Calculated properties

Q: What does HSE06 on r2SCAN geometries give for an In atom (bonded to 5 O at 2.09 to 2.19 Å) in amorphous 2:1:3 indium-gallium-zinc oxide (pristine structure from quench run 5) (remark: such values missed their lab check, which had only other elements; a learned potential made the glass)?
A: The quadrupole coupling C_Q of ¹¹⁵In is 303 MHz.

Q: What does rev-vdW-DF2//r2SCAN+rVV10 give for (0001)-oriented GaN with NH₂ (θ = 0.75) and NH₃ (θ = 0.25) preadsorbed on separate top Ga atoms, plus HCl adsorbed at an areal density of 7.6 × 10¹⁴ cm⁻² (periodic surface cell, 1.05 nm² in area) (remark: a rebuilt layer, which a real surface needn't reach; the polar slab has an unscreened field)?
A: The shift of the vacuum level from the unmodified surface (against the potential deep in the slab) is 0.50 eV.

Task: estimate the HSE06 result for S on O's site next to S on O's site in monoclinic HfO2 (space group P21/c) (charge -1, spin 1/2, on the O site with 3 Hf at a mean 2.08 Å and the O site with 3 Hf at a mean 2.08 Å, about C1 symmetry, nucleus: S with 4 Hf at 2.43 to 2.89 Å and 4 O at 2.65 to 2.74 Å, part of the defect, 2.45 Å from the atom with the most spin) (remark: the isotropic part lacks core polarization).
Answer: isotropic ³³S hyperfine coupling a -1.45 MHz and axial ³³S hyperfine coupling b (A∥ = a + 2b) 0.22 MHz

Q: What does r2SCAN+rVV10 give for a free-standing ZrO₂ slab (parent phase: tetragonal P42/nmc, orientation: (101), cation layers: 6) (bare slab with 1 Be replacing Zr in the second cation layer and 1 oxygen vacancy per 45 Å² in-plane cell, indices in the 3.6 × 3.6 × 5.2 Å basis) (remark: not checked against measurements; the doped film is only metastable)?
A: The solution energy (taking up wurtzite BeO and giving off monoclinic ZrO2) is 1.808 eV per Be and the change on doping in the vacuum-level step (face near the dopants minus far face) is -0.92 eV.

Task: estimate the HISS result for C_{La} in hexagonal lanthana (total magnetic moment 1 μB for q = -2 and 2 μB for q = -3, metastable configuration at q = -2) (remark: one charge is never the lowest (negative U); the same atoms are lower as another defect; such values missed their lab check).
Answer: relaxation energy (charge -2, from the geometry of charge -3) 1.40 eV and relaxation energy (charge -3, from the geometry of charge -2) 1.31 eV

Q: What does HSE06 give for the C_{O}–Sn_{Ga} center in monoclinic gallium(III) oxide (0 charge state, total spin 1/2, 6-fold coordinated Ga site (mean Ga–O distance 2.00 Å) and 3-fold coordinated O site (mean O–Ga distance 1.87 Å), approximate point group Cs) (remark: this charge is never the stable one)?
A: The net spin on all the C atoms is 0.82 electrons, the net spin on all the Ga atoms is 0.02 electrons, the net spin on all the O atoms is 0.15 electrons and the net spin on all the Sn atoms is 0.01 electrons.

Q: What does DD-r2SCAN give for C_{O} in B4 zinc oxide (total magnetic moment 0 μB for q = +6 and 1 μB for q = +5, metastable configuration at q = +6) (remark: one charge is never the lowest (negative U); an unsure charge correction; one vibration describes it poorly; such barriers missed their lab check, and real ones can be far lower)?
A: The classical capture barrier from the configuration-coordinate curves (hole capture at charge +5) is 0.03 eV.

Q: What does r2SCAN+rVV10 give for the reaction Ti-O + NH3 → Ti-NH2 + H-O of one molecule with one Ti-O bond in amorphous TiSi2O6 (at one 1.82 Å bond picked for a low transition state, with the attacked Ti bonded to 4 O, and the leaving O to 2 Ti at an angle of 131° to the bond) (remark: not checked against measurements; a learned potential made the glass; the search is unsure in glasses with a metal)?
A: The energy of the molecule beside the bond before it reacts (relative to the free gas and the empty glass) is -0.99 eV.

Task: estimate the binary-encounter-Bethe (BEB) theory on G0W0 levels//ωB97X-D3(BJ) result for gaseous RuOF4 (name: tetrafluorooxoruthenium) (remark: not checked against measurements).
Answer: total electron-impact ionization cross section at 15 eV 0.117 Å², total electron-impact ionization cross section at 20 eV 1.56 Å², total electron-impact ionization cross section at 30 eV 4.75 Å², total electron-impact ionization cross section at 50 eV 8.19 Å², total electron-impact ionization cross section at 70 eV 9.67 Å² and total electron-impact ionization cross section at 100 eV 10.4 Å²

Task: estimate the PBEsol on rescaled r2SCAN geometries result for Heᵢ in tungsten carbide (space group P6̄m2, #187) (He dissolved from He gas into its most stable position, adjacent to 3 W and 6 C) (remark: not checked against measurements).
Answer: solution energy (without zero-point energy) 5.34 eV and solution energy (with zero-point energy from r2SCAN) 5.48 eV

Task: estimate the optB88-vdW//rev-vdW-DF2 result for the reaction Al(CH3)3* → Al(CH3)2* + CH3* on Mo(321) precovered with 6.3 Br per nm² (1.11 nm² cell) (remark: the same calculation in rev-vdW-DF2 missed its lab check on clean surfaces' barriers; the clean surface's value is doubtful).
Answer: energy of the transition state less that on the clean surface, both relative to the gas 1.96 eV

Task: estimate the r2SCAN result for a Ga atom (bonded to 4 O; 2.89 Å from the defect) at an O vacancy holding one H (charge +1; as H on metal; the missing O was bonded to 2 Ga and 1 Zn; nearest metals Ga at 1.7 Å, Ga at 2.2 Å, Zn at 2.7 Å, Ga at 2.9 Å and Ga at 3.5 Å) in amorphous In-Ga-Zn oxide (In:Ga:Zn = 1:4:1) (remark: such values missed their lab check; a learned potential made the glass).
Answer: quadrupole coupling C_Q of ⁷¹Ga -17.2 MHz and field-gradient asymmetry η 0.10

Task: estimate the PBEsol on HSE06 geometries result for Mg on Si's site in 3C-SiC (space group F-43m) (3C polytype, charge -1, spin 1/2, about C3v symmetry, nucleus: Si with 4 C at 1.88 to 1.89 Å, 3.38 Å from the atom with the most spin, mean of 3 alike).
Answer: net spin on the atom (in its Voronoi cell) 0.000 electrons

Q: What does transition-state theory on rev-vdW-DF2//r2SCAN+rVV10 give for the reaction Ga(C2H5)3(g) → Ga(C2H5)2* + C2H5* (dissociative adsorption; Ga(C2H5)2 goes to the P atom and C2H5 to the In atom) at two bonded surface atoms (bare In and bare P) on (2×2) reconstruction of clean InP(111)A (slab model with a 1.80 nm² lateral cell) (remark: r2SCAN+rVV10 missed its lab check on barriers)?
A: The log10 of the rate constant of crossing the barrier in s⁻¹ (from the adsorbed state, 400 °C) is 10.7, the log10 of the rate constant of crossing the barrier in s⁻¹ (from the adsorbed state, 550 °C) is 10.9 and the log10 of the rate constant of crossing the barrier in s⁻¹ (from the adsorbed state, 700 °C) is 11.1.

Q: What does r2SCAN-D4//ωB97X-D3(BJ) give for the gas-phase ligand exchange GaF3 + SiCl4 → GaClF2 + SiCl3F (remark: not checked against measurements)?
A: The activation enthalpy at 298 K (from separated reactants, singlet path) is -17.6 kJ/mol.

Q: What does r2SCAN give for O_i near the Al₂O₃/Al₀.₂₅Ga₀.₇₅N(0001) interface (5.4 Å into the Al0.25Ga0.75N from interface 2, the N face, (000-1), of Al0.25Ga0.75N against Al2O3, bonded to 2 Al + 2 Ga at charge +2, bonded to 2 Al + 1 N at charge 0) (remark: one site in one model; a metastable level in HSE06; includes a wider rearrangement of the stack; the defect moves or rebonds away from this site; the same calculation in HSE06 missed its lab check)?
A: The transition level above valence band of Al0.25Ga0.75N (+2/+1) is 0.97 eV and the transition level above valence band of Al0.25Ga0.75N (+1/0) is 0.76 eV.

Task: estimate the PBEsol ΔSCF on HSE06 geometries result for an N atom (bonded to 4 Si at 1.75 to 1.93 Å; 2.1 Å from the defect's centre; 4.2 Å into the amorphous Si3N4 from the interface at the N face (000-1) of Al0.25Ga0.75N) at an N vacancy (charge +1; 4.0 Å into the amorphous Si3N4 from the interface at the N face (000-1) of Al0.25Ga0.75N) in a stack of Al₀.₂₅Ga₀.₇₅N with Si₃N₄ films on its polar faces (remark: atoms' shifts narrowly missed their lab check; one small model of the interface).
Answer: core-level N 1s binding-energy shift (relative to the same atom without the defect) 1.75 eV, initial-state part of the N 1s shift (relative to the same atom without the defect) 2.09 eV and final-state (screening) part of the N 1s shift (relative to the same atom without the defect) -0.34 eV

Task: estimate the r2SCAN+rVV10 result for a shorted capacitor of wurtzite Al0.67Sc0.33N (0001) between Mo(110) electrodes (8 cation planes thick, ordered alloy with zigzag chains of the rarer cation, bcc Mo strained to fit the film, abrupt single-domain model, with 1/3 N removed and 1/3 O added for each outermost cation at its top interface, polarized toward the top interface, at the interface that the polarization points away from) (remark: not checked against measurements).
Answer: areal density of contacts from the film's Sc to the electrode's Mo 15.7 per nm², shortest length of contacts from the film's Sc to the electrode's Mo 2.74 Å and mean length of contacts from the film's Sc to the electrode's Mo 3.28 Å

Q: What does harmonic transition-state theory on RPBE//rev-vdW-DF2 give for H₂(ads) → 2 H(ads) on Si-terminated tetragonal WSi₂(112), N precoverage 9.6 nm⁻² (slab area 1.24 × 10⁻¹⁴ cm² per cell) (remark: the surface itself rearranges; the layer rearranges into a lower form than its reference; the layer has a lower arrangement that the search missed; counts from the reactant's rearranged layer; the top may be too high, as its layer is in a higher form than the reactant's; may include a further rebuilding of the surface)?
A: The log10 of the forward rate constant in s⁻¹ (200 °C) is -5.1, the log10 of the forward rate constant in s⁻¹ (300 °C) is -2.4 and the log10 of the forward rate constant in s⁻¹ (400 °C) is -0.4.

Task: estimate the rev-vdW-DF2 result for RhO(CH₂CHCHCH₂)(a) → Rh(CH₂CHCHCH₂)(a) + O(a) on the Rh(100) facet.
Answer: Rh-O distance in the transition state (breaking bond) 2.48 Å, magnitude of the transition state's imaginary frequency (rigid slab) 89 cm-1, net Bader charge on the adsorbate in the transition state -0.75 e and zero-point correction to the forward barrier 0.00 eV

Q: What does HSE06 ΔSCF on r2SCAN geometries give for the Ge_{Y}–Zr_{Y} center in bixbyite yttria (charge 0, on the Y site with 6 O at 2.28 Å and the Y site with 6 O at 2.25 to 2.33 Å, atom: Zr with 6 O at 2.00 to 2.30 Å, part of the defect) (remark: such values missed their lab check, which had only other elements)?
A: The core-level Zr 3d binding-energy shift (relative to Zr on Y's site at charge +1) is -0.73 eV.

Task: estimate the r2SCAN with HSE06 band edges + a polaron self-interaction correction result for La_{Si} in silicon carbodiimide nitride (space group Aea2, #41) (μ_La − μ_La(elemental) = -5.03 eV, μ_Si − μ_Si(elemental) = -2.98 eV) (remark: the host itself is unstable; the chemical potentials are unsure; not converged with the cell's size; not checked against measurements).
Answer: formation energy with Fermi level at valence band top (charge 0) 3.51 eV

Q: What does rev-vdW-DF2 give for the band of the in-plane vibration of H bonded to three Ru (the higher in wavenumber of 2 such; one mode per cell) at the reacting site before the step Me* + H* → CH4 (earlier: CH4 dissociates at a bond to H) on clean Ru(0001) surface (computational cell 1.0 nm² in area) (remark: not checked against measurements)?
A: The infrared intensity (per cell, field normal to the surface) is 0.0 km/mol.

Task: estimate the RPBE on r2SCAN geometries result for Rh_{Zr} in zirconium nitride (space group Fm3̄m, #225) (remark: not checked against measurements).
Answer: solution energy (against bulk Rh and bulk Zr) 4.12 eV

Task: estimate the PBEsol result for the band of the bend of OH bonded to Si (mixed with the Si-O stretch of OH bonded to Si; motion of the slab's own bonds; the lower in wavenumber of 2 such; 4 modes per cell) at the reacting site before the step O-MoOCl3* + H2O → O-MoOCl2(OH)* + HCl (earlier: MoOCl4 binds at O-H and loses Cl as HCl) on SiO₂(101) (α-cristobalite, 4.9 single silanols/nm²) (computational cell 1.6 nm² in area) (remark: such values missed their lab check in r2SCAN+rVV10).
Answer: harmonic wavenumber (intensity-weighted mean) 876 cm-1

Task: estimate the LAK on r2SCAN geometries result for a Ga atom (bonded to 4 O; to 5 O without the defect; 3.08 Å from the defect) at an O vacancy (charge +2; the missing O was bonded to 1 In and 2 Ga; nearest metals In at 2.3 Å, Ga at 2.5 Å, Ga at 2.9 Å, Ga at 3.1 Å and Ga at 3.3 Å) in amorphous In-Ga oxide (In:Ga = 1:5) (remark: such values missed their lab check; a learned potential made the glass; includes a lasting rearrangement of the glass).
Answer: quadrupole coupling C_Q of ⁷¹Ga -23.3 MHz

Q: What does G0W0@ωB97X-D3(BJ)//ωB97X-D3(BJ) give for gaseous Os(OH) (name: hydroxoosmium) (remark: not checked against measurements)?
A: The binding energy of occupied level 1 (counted from the highest, with levels of like energy grouped) is 7.6 eV, the binding energy of occupied level 2 (counted from the highest, with levels of like energy grouped) is 7.8 eV, the binding energy of occupied level 3 (counted from the highest, with levels of like energy grouped) is 9.0 eV, the binding energy of occupied level 4 (counted from the highest, with levels of like energy grouped) is 9.3 eV, the binding energy of occupied level 5 (counted from the highest, with levels of like energy grouped) is 10.0 eV and the binding energy of occupied level 6 (counted from the highest, with levels of like energy grouped) is 12.4 eV.

Q: What does rev-vdW-DF2//r2SCAN+rVV10 give for iPrOH adsorbed on bare Si0.5Ge0.5(100), with buckled dimers (p(2×2)) (adsorbed without dissociation, 0.82/nm²) (remark: the same calculation in r2SCAN+rVV10 missed its lab check; one random arrangement of the alloy)?
A: The adsorption energy (negative if bound) is -1.13 eV.

Q: What does rev-vdW-DF2 give for the band of the bend of CH bonded to two C and W (the 6th highest in wavenumber of 7 such; one mode per cell) at the reacting site after the step aniline → NHPh* + H* (aniline dissociates at a bond to H) on clean W(110) surface (computational cell 1.1 nm² in area) (remark: not checked against measurements; the product may have lower forms)?
A: The infrared intensity (per cell, field normal to the surface) is 3.6 km/mol.

Task: estimate the r2SCAN+rVV10//rev-vdW-DF2 result for SiH₂OC(CH₃)(CHC(CH₃)(O))(a) → acac(a) + SiH₂(a) on CoSi₂ (110) with Co/Si termination (acac: acetylacetonate) (remark: not checked against measurements).
Answer: reaction energy (each species adsorbed separately) 0.32 eV

Q: What does PBEsol on HSE06 geometries give for the Y_{Zr}–Vac_{O} center in monoclinic zirconium dioxide (space group P2₁/c, #14) (charge 0, spin 1/2, on the O site with 3 Zr at a mean 2.09 Å, about C1 symmetry, nucleus: Zr with 6 O at 2.05 to 2.27 Å, 3.49 Å from the atom with the most spin)?
A: The net spin on the atom (in its Voronoi cell) is 0.220 electrons.

Q: What does r2SCAN+rVV10 give for the reaction O-H* + W(NtBu)2(NMe2)2 → O-W(NtBu)2(NMe2)* + HNMe2 (first ligand exchange) on amorphous InGaZnO₄ with a surface OH density of 6.9 nm⁻² (simulation box cross-sectional area: 1.16 nm2) (remark: one patch of a glass that a learned potential made)?
A: The length of the new W-O bond in the product is 1.89 Å.